| crystal | space group | method | result | lab value |
|---|---|---|---|---|
| Al2TiSc3O9 | P4/mmm | GGA-PBEsol | calculated density 4.189 g/cm^3; average nearest-neighbor distance 1.952 Å; unit-cell edge length a 3.686 Å; lattice parameter c 11.11 Å; average distance from the Sc site to its 12 nearest neighbors 2.619 Å | - |
| HfW2TaSe8 | P-6m2 | PBE+D3(BJ) | calculated density 8.867 g/cm^3; average nearest-neighbor distance 2.584 Å; unit-cell edge length a 3.399 Å; lattice parameter c 25.43 Å; average distance from the Hf site to its 6 nearest neighbors 2.630 Å | - |
| Cu5S2Se2Te | R3m | GGA-PBE | calculated density 5.445 g/cm^3; average nearest-neighbor distance 2.311 Å; unit-cell edge length a 3.802 Å; lattice parameter c 48.77 Å; average distance from the Cu site to its 4 nearest neighbors 2.376 Å | - |
| MoW2Se9 | Cmmm | r²SCAN | calculated density 5.041 g/cm^3; average nearest-neighbor distance 2.459 Å; unit-cell edge length a 9.543 Å; b 16.52 Å; lattice parameter c 4.906 Å; average distance from the Se site to its 2 nearest neighbors 2.467 Å | - |
| ordered CdSe0.5Te0.5 | R3m | LDA | calculated density 5.938 g/cm^3; average nearest-neighbor distance 2.653 Å; unit-cell edge length a 4.402 Å; lattice parameter c 21.57 Å; shortest Cd nearest-neighbor distance 2.605 Å | - |
| Hf3SiO8 | Cmmm | GGA-PBEsol | calculated density 9.652 g/cm^3; average nearest-neighbor distance 2.061 Å; unit-cell edge length a 6.850 Å; b 9.840 Å; lattice parameter c 3.530 Å; average distance from the Si site to its 8 nearest neighbors 2.044 Å | - |
| wurtzite InAs | P63mc | GGA-PBE | calculated density 5.316 g/cm^3; average nearest-neighbor distance 2.678 Å; unit-cell edge length a 4.368 Å; lattice parameter c 7.175 Å; average distance from the As site to its 4 nearest neighbors 2.680 Å | a = 4.274 Å (wurtzite); InAs (F-43m): density 5.5 g/cm³ (solid at its melting point) |
| AlBiO3 | C2/m | GGA-PBE | calculated density 7.254 g/cm^3; average nearest-neighbor distance 1.980 Å; unit-cell edge length a 12.33 Å; b 3.123 Å; lattice parameter c 7.036 Å; β (conventional cell) 106.3 degrees | AlBiO3 (perovskite, R3c): density 8.201 g/cm³ (from unit-cell volume) |
| TiW3S4Se4 | P-6m2 | PBE+D3(BJ) | calculated density 7.683 g/cm^3; average nearest-neighbor distance 2.474 Å; unit-cell edge length a 3.239 Å; lattice parameter c 24.83 Å; average distance from the Ti site to its 6 nearest neighbors 2.515 Å | - |
| NbNO | I41md | GGA-PBEsol | calculated density 5.237 g/cm^3; average nearest-neighbor distance 1.935 Å; unit-cell edge length a 3.908 Å; lattice parameter c 10.21 Å; shortest Nb nearest-neighbor distance 1.921 Å | - |
| Zn2Mg2S3Se | P3m1 | r²SCAN | calculated density 3.359 g/cm^3; average nearest-neighbor distance 2.398 Å; unit-cell edge length a 3.958 Å; lattice parameter c 12.92 Å; average distance from the Mg site to its 4 nearest neighbors 2.437 Å | - |
| MoRuHfN3 | I4mm | GGA-PBEsol | calculated density 10.87 g/cm^3; average nearest-neighbor distance 2.029 Å; unit-cell edge length a 3.124 Å; lattice parameter c 13.08 Å; average distance from the Ru site to its 6 nearest neighbors 2.215 Å | - |